Lu2CdO4 (Fd-3m) by r²SCAN0 => net magnetic moment 0.00 μB per atom
IrPtTe₃ (R3̄m) by vdW-DF3-opt2 => net magnetic moment 0.00 μB per atom
Al4Cr2O9 (P-3c1) by r²SCAN+U => net magnetic moment 0.00 μB per atom
AuIn₂Y (I4/mmm) by DFT-r2SCAN => net magnetic moment 0.00 μB per atom
CdCu₂GeSe₂Te₂ (C2) by DFT-r2SCAN => net magnetic moment 0.00 μB per atom
Heusler Ag₂InLa by DFT-r2SCAN => net magnetic moment 0.00 μB per atom
AlBeGaTe₄ (I4̄) by DFT-HSE06 => net magnetic moment 0.00 μB per atom
Sc2SbTe (P-6m2) by DFT-r2SCAN => net magnetic moment 0.00 μB per atom
N₂OZr₂ (C2/m) by r²SCAN+rVV10 => net magnetic moment 0.00 μB per atom
BaPRh (P2₁3) by DFT-r2SCAN => net magnetic moment 0.00 μB per atom
BaFe2(P2O7)F2 (Pmmn) by r²SCAN+U => net magnetic moment 0.00 μB per atom
Ru₂Si₃ (Pbcn) by DFT-r2SCAN => net magnetic moment 0.00 μB per atom